HSE06+D3(BJ) predicts that C₂H₅SbO₂ (space group P1, #1) (under an applied pressure of 4 GPa) has a computed band gap of 4.5 eV.
HSE06 predicts that AsTaTe (space group Immm, #71) has a computed band gap of 0.0 eV.
LC-ωPBE predicts that NaHSe (space group P4/nmm) has a computed band gap of 8.3 eV.
HSE06 gives Al₅CoNiRu₃ (space group P4mm, #99) a computed band gap of 0.0 eV.
RS-DDH predicts that KVCl6 (space group F-43m) (+1% uniaxial strain along [111]) has a computed band gap of 2.8 eV.
PBEsol predicts that AuBr₃ (space group R-3m, #166) has a computed band gap of 0.0 eV.
GAM gives CaSrCrSnO6 (space group F-43m) a computed band gap of 0.0 eV.
vdW-DF2 predicts that AgCuSe6 (space group C2/m) (-2% biaxial strain in the (100) plane) has a computed band gap of 0.0 eV.